Formula & Symmetry & System & Functional & Remark & Result \\
\hline
AlCe$_2$Ru$_2$ & Cmce & (110) facet, t$_{film}$ = 10.1 Å & PBEsol & - & workfunction 3.31 eV \\
HfPt$_4$ScSi$_2$ & Amm2 & neutral hafnium vacancy, 32-atom supercell, elemental reference states & PBEsol & - & defect formation enthalpy ΔH$_f$ 3.46 eV \\
PRh$_4$Si & R-3m & selenium on the phosphorus site, substituted fraction x = 1/4 & OFR2 & doubtful: it includes the strain energy of another functional's geometry & substitution energy E$_{sub}$ 1.73 eV \\
As$_4$Ga$_4$SZn & R3m & (11-20) facet, t$_{film}$ = 6.0 Å & r2SCAN+D3(BJ)-ATM & - & calculated energy gap 0.69 eV \\
Ag$_5$Pt$_7$ & C2/m & - & r2SCAN+SOC & doubtful: it includes the strain energy of another functional's geometry & E$_f$ -0.03 eV per atom \\
Ba$_2$BiNbO$_6$ & C2/c & - & PBEsol & - & a-axis length 8.461 Å; b lattice parameter 8.645 Å; lattice constant c 8.462 Å \\
Fe7Ir & I4/mmm & neutral Ir vacancy, 32-atom cell, Ir-rich & MS0 & doubtful: it includes the strain energy of another functional's geometry & defect formation enthalpy ΔH$_f$ 3.00 eV \\
AuIn$_3$S$_8$Sn$_2$ & R3m & neutral sulfur vacancy (next to 3 In and 1 Sn), calculated in a cell of 28 atoms & r2SCAN+D3(BJ) & - & electronic DOS in a window of about ±0.4 eV centered on the Fermi energy 0.096 states/eV per atom \\
MoTa & C2/m & (010) facet, t$_{film}$ = 9.0 Å & PBEsol & - & electronic DOS in a window of about ±0.2 eV centered on the Fermi energy 0.856 states/eV per atom \\
LaRhSi & P2$_1$3 & (001) facet, t$_{film}$ = 12.7 Å & LDA & - & electronic DOS in a window of about ±0.2 eV centered on the Fermi energy 0.622 states/eV per atom \\
Gd$_7$I$_{12}$Ru & R-3 & - & SevenNet-l3i5+D3(BJ) (machine-learned potential) & - & B$_0$ 22 GPa \\
BeGeP$_4$SnZn & I-4 & - & HSE06 & doubtful & electron effective mass m* 0.26 m_e \\
tribarium silicate & P-43m & antimony on the silicon site, substituted fraction x = 1/4 & LDA & doubtful: it includes the strain energy of another functional's geometry & substitution energy E$_{sub}$ 6.78 eV \\
ScZrCu4Ga2 & P-6m2 & neutral Sc-on-Ga antisite, 32-atom cell & PBEsol & - & electronic DOS in a window of about ±0.4 eV centered on the Fermi energy 0.473 states/eV per atom \\
Hf2WGa2 & P4/mbm & neutral Hf-on-Ga antisite, 30-atom cell, from the pure elements & r²SCAN & - & defect formation enthalpy ΔH$_f$ 3.63 eV \\
AgAu$_2$Ca$_4$Pd & R-3m & (11-20) facet, t$_{film}$ = 7.6 Å & r²SCAN & - & avg. NN distance r$_{NN}$ 2.963 Å; film thickness (nucleus to nucleus) 5.238 Å; min. internuclear distance 2.869 Å \\